Calculated properties

crystal, space group, system, theory, result
α-Al2O3, R-3c, "C on O's site next to a vacancy of O, net spin 1 μB at charge -1 and 0 μB at charge -2, in a metastable form at charge -2", DD-r²SCAN, (−/2−) level relative to the valence band maximum 6.69 eV; (−/2−) level's depth below the conduction band minimum 3.46 eV
reaction Rh(acac)(cod)(g) + 1/2 CH3OH(g) → Rh(s) + cod(g) + Hacac(g) + 1/2 HCHO(g), -, "Hacac: acetylacetone (enol), acac: acetylacetonate, cod: 1,5-cyclooctadiene", CCSD(T) with measured sublimation enthalpies, enthalpy change of the reaction at 298 K 0.44 eV